Calculated properties

compound  symmetry  system  functional  remark  result
Si  Fd$\bar{3}$m  Ni_i at the 90° Shockley partial, Burgers vector 1/6⟨112⟩, line along ⟨110⟩, glide plane (111), core structure: glide set, with the single-period reconstruction, one defect per 15.4 Å of line  r2SCAN  -  Ni nearest-neighbour distance at the dislocation core (q = 0) 2.22 Å; q_Löwdin(Ni) at the dislocation core, defect charge q = 0 0.51 e; distance from the dislocation core center to the most stable site, q = 0 2.2 Å; Voronoi excess volume, before segregation, of its most favourable core site at charge 0 2.7 %
GaAs  F$\bar{4}$3m  Ni interstitial at the Ga-core 90° Shockley partial dislocation, Burgers vector 1/6⟨112⟩, line along ⟨110⟩, glide plane (111), core structure: glide set, with the double-period reconstruction, one defect per 16.0 Å of line  r2SCAN  -  Ni nearest-neighbour distance at the dislocation core (q = +1) 2.34 Å; q_Löwdin(Ni) at the dislocation core, defect charge q = +1 0.63 e; local magnetic moment of Ni at the dislocation core, charge state +1 (Hirshfeld partitioning) 0.56 μB; distance from the dislocation core center to the most stable site, q = +1 1.5 Å; Voronoi excess volume, before segregation, of its most favourable core site at charge +1 -0.1 %
an extra Ni atom in amorphous SiO2 of ordinary density, built by bond switching  -  charge +1, mean over cells' lowest sites  r2SCAN  this method missed its lab check; the glass is a bond-switching model  NN distance around Ni 2.01 Å
excess Ni atom in non-crystalline Al$_3$O$_3$N  -  charge state +3, averaged over the lowest-energy site in each cell  r2SCAN  this method missed its lab check; a learned potential made the glass  NN distance around Ni 1.89 Å
an extra Ni atom in amorphous AlN  -  charge 0, mean over cells' lowest sites  r2SCAN  this method missed its lab check; a learned potential made the glass  NN distance around Ni 1.82 Å
an extra Ni atom in amorphous SiBCN with 8% H  -  charge 0, mean over cells' lowest sites  r2SCAN  this method missed its lab check; the glass is a bond-switching model; the guest binds to a flaw of the glass in some cells  NN distance around Ni 1.95 Å